DFT results

According to a mean-field microkinetic model on rev-vdW-DF2 (worse than guessing on published processes), thermally activated ALD of PtSi using PtF6/SiH4 cycles on PtSi(011) terminated by silicon (cell edges b < a < c) (doses: 10 Pa for 2 s then 100 Pa for 10 s, with 5 s purges) (remark: this model missed its lab check; some by-products' volatility is assumed; saturation is unsure, as dense layers rebuild the surface; by-products leave only because the model's crowding weakens their binding; self-limited growth, off the film's composition; not yet steady) has a net Pt growth per cycle (100 °C) of 0.54 atoms/nm² and a net Si growth per cycle (100 °C) of 0.00 atoms/nm².